First-principles data

DFT-PBEsol gives the Fe-Co-Pd compound Fe$_3$CoPd$_2$ (space group No. 123) (remark: without LO-TO splitting) a highest phonon wavenumber at q = 0 (without LO–TO splitting) of 260 cm-1.
DFT-PBEsol gives ScAgSe$_2$ (scandium silver selenide) (space group No. 156) a lowest zone-center optical phonon frequency (negative if imaginary) of 58.53 cm-1, an ε$_∞$ (isotropic average) of 10.45 and a direction-averaged n(0) of 3.233.
hybrid DFT (HSE06) predicts that SnSiC (space group Imm2) has a volume of 17.0 Å^3/atom.
DFT (LDA) predicts that TiMnTe$_4$ (titanium manganese telluride) (space group No. 164) has a volume of 23.7 Å^3/atom.
PET-MAD-S 1.6 (machine-learned potential) gives Rb$_2$NbF$_4$ (rubidium niobium fluoride) (space group No. 139) a volume of 18.3 Å^3/atom.
rev-vdW-DF2 predicts that the Cu-In compound CuIn$_4$ (space group No. 221) has a formation energy from the elements of 0.14 eV atom⁻¹.
r2SCAN+rVV10 gives the Ta-Nb-Mn compound TaNbMn (space group No. 46) a DOS within ~0.4 eV of E$_F$ of 1.060 states/eV per atom and an alloy formation enthalpy from the I4/mcm parent compounds Nb$_2$Mn and Ta$_2$Mn of 66.83 meV per atom.
MACE-MPA-0 (machine-learned potential) gives Au$_2$CdHfSe$_2$Te$_2$ (space group No. 42) (remark: without LO-TO splitting) a highest phonon wavenumber at q = 0 (without LO–TO splitting) of 196 cm-1.